Computed values

Q: What does PET-MAD-S 1.6 (machine-learned potential) give for the (100) surface of Sn [Imma] (14.4 Å film)?
A: The γ_surf is 0.39 J/m2.
In experiments on Sn (I41/amd), the mean surface energy is 0.673 J/m² (at melting point, in vacuum, zero creep).